Computed values

Task: estimate the rev-vdW-DF2 with HSE06 band edges result for a rhodium substitutional on yttrium (RhY) in monoclinic YAl<sub>3</sub>N<sub>4</sub> in Cm (ordered compound, μ<sub>i</sub> set to the pure elements) (remark: not checked against measurements).
Answer: formation energy with Fermi level in mid gap 4.57 eV and most stable charge with Fermi level in mid gap 0.00 e

Task: estimate the RPBE//rev-vdW-DF2 result for H<sub>2</sub>O* decomposition to OH* and H* on the (111) face of rhodium carrying 1.9 acetylacetonate groups per square nanometer (1.57 nm² cell, acac: acetylacetonate) (remark: the clean surface's cell may differ in width).
Answer: energy of the transition state less that on the clean surface, both relative to the gas -0.03 eV

Task: estimate the transition-state theory on RPBE//r²SCAN+rVV10 result for the reaction O-Co(C5H5)* + N2H4 → O-Co(NHNH2)* + CpH (co-reactant's ligand exchange; following O-H* + CoCp2 → O-Co(C5H5)* + CpH; the grafted Co is bonded to one O and one OH of the surface) on silanol-terminated SiO<sub>2</sub>(101) in the α-cristobalite structure, α<sub>OH</sub> = 4.9 OH/nm² (single silanols only) (periodic surface cell, 1.63 nm²) (remark: r2SCAN+rVV10 missed its lab check on barriers; a lower path may exist; a spin crossing wasn't calculated; its electronic state is in doubt; the products lie above the transition state; the reference surface isn't in its lowest form).
Answer: log10 of the rate of crossing the barrier in s⁻¹ (from the gas at 1 Torr, per free site, 300 °C) -3.3 and log10 of the rate of crossing the barrier in s⁻¹ (from the gas at 1 Torr, per free site, 400 °C) -2.7

Task: estimate the B3LYP-D4/C-PCM result for the first transition state in the aqueous cleavage of the Si-O bond of Si(OH)F2-OH by HF with H3O⁺ (3 further explicit waters, etchant at 1 mol/L, its parts already together, associative path; at this point: Si-F forms and H transfer).
Answer: Si-O distance (bond to the leaving group) 1.631 Å, magnitude of the imaginary frequency 225 cm-1, Si-F distance (forming bond) 2.274 Å and angle between the forming bond and the bond to the leaving group 82 degrees

Task: estimate the r2SCAN result for cobalt in an interstitial position (Co<sub>i</sub>) in sinoite (disilicon dinitride oxide) (in the energetically most favorable arrangement on its migration route) (remark: a rival form or path lies close; the supercell may bias an open shell's anisotropy; not checked against measurements).
Answer: lowest principal value of the elastic dipole (positive if it expands the crystal) (charge +1, Fermi level at the valence band top) -7.4 eV, middle principal value of the elastic dipole (positive if it expands the crystal) (charge +1, Fermi level at the valence band top) -6.3 eV and highest principal value of the elastic dipole (positive if it expands the crystal) (charge +1, Fermi level at the valence band top) -3.6 eV

Q: What does harmonic transition-state theory on rev-vdW-DF2 give for the reaction Ta(CH3OH)(CH3O)3(NH2)* → Ta(CH3O)3(NH2)* + CH3OH* on N-terminated ε-TaN(10-11) (remark: this method missed its lab check on barriers)?
A: The log10 of the forward rate constant in s⁻¹ (200 °C) is 9.1, the log10 of the forward rate constant in s⁻¹ (300 °C) is 9.9, the log10 of the forward rate constant in s⁻¹ (400 °C) is 10.5 and the log10 of the backward rate constant in s⁻¹ (300 °C, per site at unit coverages) is 0.9.

Task: estimate the harmonic transition-state theory on rev-vdW-DF2 result for the elementary step *CH<sub>3</sub>C(CH<sub>2</sub>)CH<sub>3</sub> → *CH<sub>3</sub>C(CH)CH<sub>3</sub> + *H on tetragonal-phase MoSi<sub>2</sub>(110) with mixed Mo/Si termination (remark: this method missed its lab check on barriers).
Answer: log10 of the forward rate constant in s⁻¹ (200 °C) 8.3, log10 of the forward rate constant in s⁻¹ (300 °C) 9.2, log10 of the forward rate constant in s⁻¹ (400 °C) 9.9, log10 of the backward rate constant in s⁻¹ (300 °C, per site at unit coverages) 9.1 and log10 of the reaction probability per collision from the gas (300 °C) -0.1

Task: estimate the HSE06 result for Au on Si's site in 3C-SiC in F-43m (3C polytype, charge -2, spin 1/2, about Cs symmetry, nucleus: Si with 4 C at 1.81 to 1.90 Å, 4.99 Å from the atom with the most spin) (remark: the isotropic part lacks core polarization).
Answer: isotropic ²⁹Si hyperfine coupling a -11.4 MHz and axial ²⁹Si hyperfine coupling b (A∥ = a + 2b) -0.83 MHz

Task: estimate the r²SCAN+rVV10 result for polar orthorhombic (Pca21) HfO<sub>2</sub> with Al on 12.5% of the cation sites and W on 6.25% of the cation sites (fully relaxed (zero stress), one Hf<sub>26</sub>Al<sub>4</sub>W<sub>2</sub>O<sub>64</sub> SQS realization, single ferroelectric domain, Voigt axes 1 ∥ long lattice vector and 3 ∥ P counted from fluorite).
Answer: clamped-ion piezoelectric constant e33 0.49 C/m², internal-strain part of the piezoelectric constant e33 -2.56 C/m² and clamped-ion elastic constant C33 468 GPa

Q: What does r2SCAN give for Ge on Zr's site next to Ti on Zr's site in monoclinic ZrO2 in P21/c (charge -2) (remark: such values missed their lab check)?
A: The initial-state O 1s binding-energy shift from the perfect crystal (one atom 0.6 Å from the defect's centre) is -0.02 eV, the initial-state O 1s binding-energy shift from the perfect crystal (one atom 2.3 Å from the defect's centre, the lower in value of 2 sorts there) is -0.36 eV, the initial-state O 1s binding-energy shift from the perfect crystal (one atom 2.3 Å from the defect's centre, the higher in value of 2 sorts there) is -0.18 eV, the initial-state O 1s binding-energy shift from the perfect crystal (one atom 2.5 Å from the defect's centre) is -0.14 eV, the initial-state O 1s binding-energy shift from the perfect crystal (one atom 2.8 Å from the defect's centre) is 0.01 eV and the initial-state O 1s binding-energy shift from the perfect crystal (one atom 2.9 Å from the defect's centre, the lower in value of 2 sorts there) is -0.38 eV.

Q: What does LAK on r²SCAN geometries give for an O atom (bonded to 3 In and 1 Ga; 3.99 Å from the defect) (the higher in coupling of 2 such) at interstitial H (charge -1; as H on metal; nearest metals Ga at 1.6 Å, In at 2.5 Å, In at 2.8 Å, In at 3.0 Å and Ga at 3.2 Å) in amorphous InGaO_x (In/Ga = 2/1) (remark: such values missed their lab check; a learned potential made the glass; usually not the lowest form at this charge)?
A: The quadrupole coupling C_Q of ¹⁷O is 3.18 MHz.

Q: What does r²SCAN+rVV10 give for the band of the Hf-O stretch of O bonded to C and Hf (mixed with the motion of the slab's own bonds; skeletal bend at Al bonded to six O; 2 modes per cell) at the reacting site after the step O-H* + Hf(OMe)4 → O-Hf(OMe)3* + MeOH on hydroxylated α-Al2O3(0001), with 15.3 bridging OH per nm² (1.4 nm² cell) (remark: the product may have lower forms)?
A: The mean length of the stretching bonds is 1.999 Å and the Cartesian force constant between the bond's two atoms (along the bond) is 13.6 eV/Å².

Q: What does DD-PBE0 on HSE06 geometries give for Ti on Hf's site in HfSiO4 in I41/amd (charge +1, spin 1/2, about C1 symmetry, nucleus: Ti with 7 O at 1.93 to 2.23 Å, part of the defect, 2.82 Å from the atom with the most spin)?
A: The net spin on the atom (in its Voronoi cell) is -0.007 electrons.

Q: What does HSE06 on r²SCAN geometries give for an O atom (bonded to 4 In; 3.70 Å from the defect) at an O vacancy holding one H (charge +1; as H on metal; the missing O was bonded to 3 In and 1 Ga; nearest metals In at 2.1 Å, Ga at 2.2 Å, In at 2.2 Å, In at 2.5 Å and In at 3.4 Å) in amorphous In-Ga oxide (In:Ga = 3:1) (remark: such values missed their lab check; a learned potential made the glass)?
A: The quadrupole coupling C_Q of ¹⁷O is -1.80 MHz.

Q: What does BEEF-vdW on rev-vdW-DF2 geometries give for an ordered monolayer of the carboxylic acid C9H18O2 (R-COOH → RCOO* + H*, R = octyl, H* on a surface anion) on clean h-La<sub>2</sub>O<sub>3</sub>(0001) surface (3.74 × 10¹⁴ molecules/cm², 2 per cell) (remark: not checked against measurements; includes a rearrangement of the surface)?
A: The reaction energy per molecule (from the uncoated surface and the gas, negative if favourable) is -2.00 eV.

Q: What does r²SCAN on r²SCAN+rVV10 geometries give for a surface Sn atom (bonded to 5 O, and to F of the adsorbate; 1.5 Å below the adsorbate-free surface's top heavy atom) beside reacted MoF6 (split into F5Mo (on O and Sn) and F (on Sn)) on bare SnO<sub>2</sub> rutile (110) surface (at a coverage of 0.78/nm²) (remark: other products may be lower)?
A: The Bader charge of Sn (ground state) is 2.58 e.

Q: What does HSE06-D3(BJ)//r²SCAN+rVV10 with a ωB97M-V cluster correction give for the etch step (*Si)(*SiH)2SiF + HF(g) + H2O(g) → (*Si)(*SiH)SiF2 + *SiH2 + H2O(g) (HF breaking the Si-Si chain bond, with H2O as the proton's relay) on (110)-oriented silicon in which every top surface atom carries one H atom (supercell cross-section 1.25 nm²) (remark: not checked against measurements)?
A: The co-adsorption energy of both molecules before reaction (negative if bound) is -0.76 eV, the reaction energy (from the separated reactants to the separated products) is -0.44 eV, the reaction energy (from the separated reactants to the adsorbed products, before desorption) is -0.62 eV and the desorption energy of the gaseous product is 0.18 eV.

Task: estimate the LAK ΔSCF on r²SCAN geometries result for an O atom (of a hydroxyl; neighbours Ga at 1.91 Å (which has 4 O), Zn at 1.98 Å (4 O), Zn at 2.24 Å (5 O); H at 1.005 Å; 1.01 Å from the defect) at an O vacancy holding two H (charge +2; as one H on metal and a hydroxyl; the missing O was bonded to 3 Ga; nearest metals Ga at 1.8 Å, Ga at 1.8 Å, Ga at 2.5 Å, Ga at 3.3 Å and Ga at 3.4 Å) in amorphous GaZnO_x (Ga/Zn = 5/1) (remark: a learned potential made the glass; without the cell's charged background, about 0.2 eV higher per unit of positive charge).
Answer: core-level O 1s binding-energy shift (relative to its element's mean in the defect-free film) 1.40 eV

Q: What does PBEsol give for the band of the symmetric N-H stretch of hydrogen-bonded NH2 bonded to Al (one mode per cell) at the reacting site before the step N-H* + N-Hf(NH2)3* → (N)2Hf(NH2)2* + NH3 (earlier: HfCl4 binds at N-H and loses Cl as HCl, then NH3 replaces the grafted group's Cl with NH2, releasing HCl (three times)) on (10-10) surface of AlN with one NH<sub>2</sub> group bonded to each outermost aluminum and one hydrogen atom to each outermost nitrogen (supercell cross-section 0.9 nm²) (remark: another conformer than in r2SCAN+rVV10)?
A: The mean length of the stretching bonds is 1.034 Å.

Task: estimate the r²SCAN on r²SCAN+rVV10 geometries result for an unsupported 6-cation-layer (100) slab cleaved from ferroelectric o-HfO<sub>2</sub> (Pca21) (polar axis along c, 1×2 supercell, clean surfaces, 1 Ca substituting for Hf in the outermost cation layer, 1 O vacancy, both per 51 Å² supercell) (remark: the same calculation in r2SCAN+rVV10 missed its lab check; the doped film is only metastable; the doped film is only metastable with the dopants in the middle; includes a rearrangement of a face with the dopants in the middle).
Answer: segregation energy from the film's middle (negative if favorable) -1.415 eV per Ca

Q: What does r²SCAN+rVV10 give for zinc blende Zn0.67Mg0.33O with La on 8.33% of the cation sites and compensating vacancies on 4.17% of the cation sites (stress-free, one quasi-random Zn26Mg16La4O48 cell)?
A: The mean Bader charge of Mg is 1.73 e, the mean Bader charge of Zn is 1.26 e, the mean Bader charge of La is 2.08 e and the mean Bader charge of O is -1.43 e.

Q: What does rev-vdW-DF2//r²SCAN+rVV10 give for NF<sub>3</sub>* on bixbyite In<sub>2</sub>O<sub>3</sub>(111) fluorinated with 3.4 bridging F per nm² (coverage 0.56 per nm², reacted: split into NO (with O from the surface, unbound) and 3 × F (on In), 3 F-N bonds opened) (remark: not checked against measurements; other products may be lower)?
A: The reactive adsorption energy from the gas (negative if exothermic) is -4.26 eV.

Task: estimate the HSE06 result for silver in an interstitial position (Ag<sub>i</sub>) in cubic ordered Ga<sub>0.75</sub>Al<sub>0.25</sub>P in P-43m (ordered compound, μ<sub>i</sub> set to the pure elements) (remark: a lower state may be missing; not checked against measurements).
Answer: formation energy with Fermi level in mid gap 2.46 eV, most stable charge with Fermi level in mid gap 1 e, formation energy with Fermi level at valence band top (charge +1) 1.31 eV and formation energy with Fermi level at valence band top (charge -1) 5.18 eV

Q: What does ωB97X-D3(BJ) give for the gas-phase abstraction Ru(EtCp)(dmpd) + F → Ru(cyclo[C(CH2CH2)CHCHCHCH])(dmpd) + HF (dmpd: 2,4-dimethylpentadienyl)?
A: The reaction entropy at 298 K and 1 bar is 11.1 J/(mol K) and the zero-point contribution to the reaction enthalpy is -9.8 kJ/mol.

Q: What does ωB97M-V/SMD//B3LYP-D4 give for the second intermediate in the aqueous oxidation of the Ge-Si bond of Ge(OH)-Si at a corner of a ten-atom cage cut from silicon and capped with H, as on a (111) face, with Si elsewhere (a cluster model of SiGe) by H2O2 (3 further explicit waters, etchant at 1 mol/L, multistep oxidation; at this point: with the bond broken and nothing in its place)?
A: The intrinsic atomic orbital charge on the central Ge is -0.06 e and the intrinsic atomic orbital charge on the leaving Si is 0.86 e.

Task: estimate the PBEsol ΔSCF on r²SCAN+rVV10 geometries result for a surface Co atom (bonded to 9 Co, and to C of the adsorbate; 0.1 Å above the adsorbate-free surface's top heavy atom; one of 3 alike) beside the adsorbed product of the step GaMe3 → GaMe2* + Me* on pristine Co(0001) (at a coverage of 1.19/nm²) (remark: its lab check passed, but had no case like this; the product may have lower forms; about the mean of a spin-split line).
Answer: core-level Co 2p3/2 binding-energy shift (relative to the substrate's own line) -0.15 eV

Q: What does PBEsol give for a superlattice of alternating (110) layers of perovskite SrTiO<sub>3</sub> and CaTiO<sub>3</sub> (1 and 3 cation planes in turn, stress-free, space group Pcc2, pseudocubic axes a ≤ b, single domain at 0 K and fixed strain) (remark: the same calculation in r2SCAN+rVV10 missed its lab check; the cell is polar, so this may be a frozen ferroelectric's response; omits the quantum motion that keeps real SrTiO3 non-polar)?
A: The permittivity between fields of ±1 MV/cm (normal to the layers) is 153, the polarization induced by 1 MV/cm (normal to the layers) is 13.46 μC/cm² and the energy density stored at 1 MV/cm (normal to the layers) is 6.13 J/cm³.

Q: What does r2SCAN give for a defect pair of a titanium substitutional on gallium and an oxygen vacancy (TiGa–VO) in monoclinic gallia (6 O around the Ga site (mean 2.00 Å) and 3 Ga around the O site (mean 1.87 Å), M = 0 μ_B for charge +1, 1 μ_B for charge 0) (remark: the pair isn't bound at some charges; the host also self-traps holes; such barriers missed their lab check, and real ones can be far lower)?
A: The classical capture barrier from the configuration-coordinate curves (hole capture at charge 0) is 0.92 eV.

Q: What does harmonic transition-state theory on RPBE//rev-vdW-DF2 give for the reaction Zn(C2H5)2* → Zn(C2H5)* + C2H5* on Ir(111) precovered with 1.9 hfac per nm² (1.61 nm² cell, hfac: hexafluoroacetylacetonate) (remark: may be too fast, as any rise to the separated fragments isn't counted; further bonds break past the saddle; the reactant is unbound in this method, so this means little)?
A: The log10 of the forward rate constant in s⁻¹ (200 °C) is 12.2, the log10 of the forward rate constant in s⁻¹ (300 °C) is 12.2 and the log10 of the forward rate constant in s⁻¹ (400 °C) is 12.2.

Q: What does PBEsol at r²SCAN's lattice give for Li on Be's site next to interstitial H in wurtzite BeO in P63mc (charge 0, Cs symmetry)?
A: The bond length H-O (at the defect) is 0.993 Å, the distance H···O (to the nearest acceptor that the defect's H faces) is 1.836 Å and the bond length Li-H (at the defect) is 1.678 Å.

Task: estimate the LC-ωPBE-D3(BJ)/SMD//B3LYP-D4 result for the aqueous cleavage of the Al-O bond of Al(OH)2(H2O)-OSi(OH)3 (a cluster model of a silicate of Al) by water (helped by NH3) (3 further explicit waters, etchant at 1 mol/L, hydrolysis) (remark: this method missed its lab check; the change with temperature is unreliable; the metal has fewer neighbors than in many solids, so may react far more easily than its film; the metal may hold too few waters; ωB97M-V's barriers on metals are below measured ones; forms with a further bridge, which can be much lower, were left out).
Answer: log10 of the Eyring rate per bond in s⁻¹ (80 °C, 1 mol/L of etchant) 2.4

Q: What does r²SCAN+rVV10 give for a surface O atom (bonded to 2 Hf, and to Ta of the adsorbate; 0.1 Å above the adsorbate-free surface's top heavy atom) beside intact adsorbed Ta(NMe2)5 on clean monoclinic HfO<sub>2</sub>(-111) slab (at a coverage of 0.76/nm²) (remark: partly dissociated, with a bond stretched by over 18%)?
A: The shortest bond length O-Hf is 2.13 Å, the longest bond length O-Hf is 2.19 Å and the bond length O-Ta (to the adsorbate) is 1.99 Å.